{"formula": "O vacancy occupied by a single H atom in amorphous In-Ga-Zn-O (In:Ga:Zn = 1:4:1)", "xc": "DD-PBE0", "remark": "a learned potential made the glass; not checked against measurements", "σ(E_m,min) over sites, metal-bound H → OH, q = +1 [eV]": 0.16, "standard deviation of the minimum single-jump activation energy across sites (H hopping among metals, charge +1) [eV]": 0.76}
{"formula": "two-H O-vacancy complex in a-InGaZnO4 cooled at 270×10¹² K s⁻¹", "xc": "HSE06 (relaxed in HSE06)", "remark": "a learned potential made the glass; not checked against measurements; a larger cell would probably lower r2SCAN's barrier at some sites", "std. dev. over sites of the lowest activation energy E_a for forming H2 from two metal–hydrogen bonds in one step (charge 0) [eV]": 0.22}
{"formula": "oxygen vacancy (V_O) in amorphous indium zinc oxide with In:Zn = 1:5", "xc": "r²SCAN", "remark": "a learned potential made the glass; not checked against measurements", "standard deviation across sites of the minimum activation energy for a single vacancy jump, in the +2 charge state [eV]": 0.34}
{"formula": "interstitial H in non-crystalline In-Ga oxide of metal ratio In:Ga = 1:2", "xc": "HISS", "remark": "a learned potential made the glass; not checked against measurements; in r2SCAN it would probably ionise first at some sites", "standard deviation of the minimum single-jump activation energy across sites (H hopping among metals, charge -1) [eV]": 0.42}
{"formula": "interstitial H in non-crystalline In-Zn oxide of metal ratio In:Zn = 1:3", "xc": "HISS", "remark": "a learned potential made the glass; not checked against measurements; only 7 of 28 sites gave a value; in r2SCAN it would probably ionise first at some sites; a larger cell would probably lower r2SCAN's barrier at most sites", "σ(E_m,min) over sites, metal-bound H → OH, q = -1 [eV]": 0.42}
{"formula": "interstitial H in amorphous In-Ga-Zn oxide (In:Ga:Zn = 1:1:4)", "xc": "r²SCAN", "remark": "a learned potential made the glass; not checked against measurements", "σ over sites of the lowest single-hop barrier, proton hopping to another O, charge +1 [eV]": 0.25}
{"formula": "interstitial H in non-crystalline In-Ga oxide of metal ratio In:Ga = 1:5", "xc": "HSE06", "remark": "a learned potential made the glass; not checked against measurements; a larger cell would probably lower r2SCAN's barrier at some sites", "σ(E_m,min) over sites, metal-bound H → OH, q = -1 [eV]": 0.31}
{"formula": "two H trapped at one O vacancy in amorphous In–Ga–Zn–O with an In:Ga:Zn cation ratio of 2:3:1", "xc": "HSE06", "remark": "a learned potential made the glass; not checked against measurements; in r2SCAN it would probably ionise first at some sites; a larger cell would probably lower r2SCAN's barrier at some sites", "std. dev. over sites of the lowest activation energy E_a for forming H2 from two metal–hydrogen bonds in one step (charge 0) [eV]": 0.23}
{"formula": "V_O-2H complex in a-InZnO with In:Zn = 2:1", "xc": "DD-PBE0", "remark": "a learned potential made the glass; not checked against measurements; in r2SCAN it would probably ionise first at some sites", "standard deviation of the minimum single-jump activation energy across sites (H hopping among metals, charge 0) [eV]": 0.50}
{"formula": "O vacancy holding one H in amorphous In-Zn oxide (In:Zn = 1:2)", "xc": "DD-PBE0", "remark": "a learned potential made the glass; not checked against measurements; in r2SCAN it would probably ionise first at some sites", "σ(E_m,min) over sites, metal-bound H → OH, q = +1 [eV]": 0.47, "standard deviation of the minimum single-jump activation energy across sites (H hopping among metals, charge +1) [eV]": 0.70}
{"formula": "O vacancy holding one H in amorphous Ga-Zn oxide (Ga:Zn = 1:1)", "xc": "DD-PBE0", "remark": "a learned potential made the glass; not checked against measurements", "σ(E_m,min) over sites, metal-bound H → OH, q = +1 [eV]": 0.28, "standard deviation of the minimum single-jump activation energy across sites (H hopping among metals, charge +1) [eV]": 0.84}
{"formula": "interstitial H in non-crystalline In-Zn oxide of metal ratio In:Zn = 5:1", "xc": "HISS", "remark": "a learned potential made the glass; not checked against measurements; in r2SCAN it would probably ionise first at some sites; a larger cell would probably lower r2SCAN's barrier at some sites", "standard deviation of the minimum single-jump activation energy across sites (H hopping among metals, charge -1) [eV]": 0.40}
{"formula": "an O vacancy in amorphous In-Ga-Zn oxide (In:Ga:Zn = 4:1:1)", "xc": "r²SCAN", "remark": "a learned potential made the glass; not checked against measurements", "standard deviation across sites of the minimum activation energy for a single vacancy jump, in the +2 charge state [eV]": 0.26}
{"formula": "an O vacancy in amorphous Ga-Zn oxide (Ga:Zn = 2:1)", "xc": "HSE06", "remark": "a learned potential made the glass; not checked against measurements", "standard deviation across sites of the minimum activation energy for a single vacancy jump, in the +2 charge state [eV]": 0.53}
{"formula": "interstitial H in amorphous In-Ga-Zn oxide (In:Ga:Zn = 5:1:6)", "xc": "HSE06", "remark": "a learned potential made the glass; not checked against measurements; only 8 of 28 sites gave a value; in r2SCAN it would probably ionise first at some sites; a larger cell would probably lower r2SCAN's barrier at most sites", "σ(E_m,min) over sites, metal-bound H → OH, q = -1 [eV]": 0.22}
{"formula": "an O vacancy holding two H in amorphous In-Ga-Zn oxide (In:Ga:Zn = 3:2:1)", "xc": "r²SCAN", "remark": "a learned potential made the glass; not checked against measurements; in r2SCAN it would probably ionise first at some sites", "standard deviation of the minimum single-jump activation energy across sites (H hopping among metals, charge 0) [eV]": 0.30, "s.d. among sites of the barrier for the easiest single hop taking two metal-bound hydrogen atoms to one metal-bound hydrogen atom and an OH group (defect charge 0) [eV]": 0.48}
{"formula": "interstitial H in amorphous In-Ga-Zn oxide (In:Ga:Zn = 3:1:1)", "xc": "HISS", "remark": "a learned potential made the glass; not checked against measurements", "σ over sites of the lowest single-hop barrier, proton hopping to another O, charge +1 [eV]": 0.25}
{"formula": "an O vacancy in amorphous In-Ga-Zn oxide (In:Ga:Zn = 1:3:2)", "xc": "HSE06 (relaxed in HSE06)", "remark": "a learned potential made the glass; not checked against measurements; in r2SCAN it would probably ionise first at most sites; a larger cell would probably lower r2SCAN's barrier at some sites", "standard deviation across sites of the minimum activation energy for a single vacancy jump, in the 0 charge state [eV]": 0.41}
{"formula": "oxygen vacancy in 2:1:1 amorphous In-Ga-Zn oxide (In:Ga:Zn cation ratio)", "xc": "DD-PBE0", "remark": "a learned potential made the glass; not checked against measurements", "standard deviation across sites of the minimum activation energy for a single vacancy jump, in the +2 charge state [eV]": 0.27}
{"formula": "oxygen vacancy in 1:2:1 amorphous In-Ga-Zn oxide (In:Ga:Zn cation ratio)", "xc": "HSE06", "remark": "a learned potential made the glass; not checked against measurements", "standard deviation across sites of the minimum activation energy for a single vacancy jump, in the +2 charge state [eV]": 0.38}
{"formula": "oxygen vacancy in 2:1:3 amorphous In-Ga-Zn oxide (In:Ga:Zn cation ratio)", "xc": "DD-PBE0", "remark": "a learned potential made the glass; not checked against measurements; in r2SCAN it would probably ionise first at most sites; a larger cell would probably lower r2SCAN's barrier at most sites", "standard deviation across sites of the minimum activation energy for a single vacancy jump, in the 0 charge state [eV]": 0.72}
{"formula": "O vacancy holding one H in amorphous In-Zn oxide (In:Zn = 1:1)", "xc": "DD-PBE0", "remark": "a learned potential made the glass; not checked against measurements; only 9 of 21 sites gave a value; in r2SCAN it would probably ionise first at some sites", "standard deviation of the minimum single-jump activation energy across sites (H hopping among metals, charge +1) [eV]": 0.50}
{"formula": "an O vacancy in amorphous In-Ga oxide (In:Ga = 1:1)", "xc": "HSE06", "remark": "a learned potential made the glass; not checked against measurements", "standard deviation across sites of the minimum activation energy for a single vacancy jump, in the +2 charge state [eV]": 0.32}
{"formula": "H at an interstitial site in amorphous In-Ga-Zn oxide (In:Ga:Zn = 2:2:1 at. ratio)", "xc": "DD-PBE0", "remark": "a learned potential made the glass; not checked against measurements; only 11 of 32 sites gave a value; in r2SCAN it would probably ionise first at some sites; a larger cell would probably lower r2SCAN's barrier at most sites", "σ(E_m,min) over sites, metal-bound H → OH, q = -1 [eV]": 0.24}
{"formula": "an O vacancy holding one H in amorphous Ga-Zn oxide (Ga:Zn = 1:5)", "xc": "HISS", "remark": "a learned potential made the glass; not checked against measurements", "σ(E_m,min) over sites, metal-bound H → OH, q = +1 [eV]": 0.25, "standard deviation of the minimum single-jump activation energy across sites (H hopping among metals, charge +1) [eV]": 0.67}
{"formula": "H at an interstitial site in amorphous In-Ga-Zn oxide (In:Ga:Zn = 3:1:2 at. ratio)", "xc": "HISS", "remark": "a learned potential made the glass; not checked against measurements; in r2SCAN it would probably ionise first at some sites", "standard deviation of the minimum single-jump activation energy across sites (H hopping among metals, charge -1) [eV]": 0.45}
{"formula": "oxygen vacancy in 1:3:6 amorphous In-Ga-Zn oxide (In:Ga:Zn cation ratio)", "xc": "DD-PBE0", "remark": "a learned potential made the glass; not checked against measurements", "standard deviation across sites of the minimum activation energy for a single vacancy jump, in the +2 charge state [eV]": 0.30}
{"formula": "interstitial H in non-crystalline In-Ga oxide of metal ratio In:Ga = 2:1", "xc": "DD-PBE0", "remark": "a learned potential made the glass; not checked against measurements", "σ over sites of the lowest single-hop barrier, proton hopping to another O, charge +1 [eV]": 0.26}
{"formula": "H at an interstitial site in amorphous In-Ga-Zn oxide (In:Ga:Zn = 5:1:3 at. ratio)", "xc": "HISS", "remark": "a learned potential made the glass; not checked against measurements; only 4 of 24 sites gave a value; in r2SCAN it would probably ionise first at some sites; a larger cell would probably lower r2SCAN's barrier at most sites", "σ(E_m,min) over sites, metal-bound H → OH, q = -1 [eV]": 0.17}
{"formula": "interstitial H in amorphous In2O3", "xc": "r²SCAN", "remark": "a learned potential made the glass; not checked against measurements", "σ over sites of the lowest single-hop barrier, proton hopping to another O, charge +1 [eV]": 0.21}
{"formula": "H at an interstitial site in amorphous In-Ga-Zn oxide (In:Ga:Zn = 10:1:1 at. ratio)", "xc": "HSE06 (relaxed in HSE06)", "remark": "a learned potential made the glass; not checked against measurements; in r2SCAN it would probably ionise first at some sites", "standard deviation of the minimum single-jump activation energy across sites (H hopping among metals, charge -1) [eV]": 0.42}
{"formula": "an O vacancy in amorphous Ga-Zn oxide (Ga:Zn = 5:1)", "xc": "HSE06", "remark": "a learned potential made the glass; not checked against measurements; only 4 of 32 sites gave a value; in r2SCAN it would probably ionise first at some sites", "standard deviation over sites of the lowest single-hop barrier (charge 0, the O about it rearrange, while its electrons stay on the same two metals) [eV]": 0.59}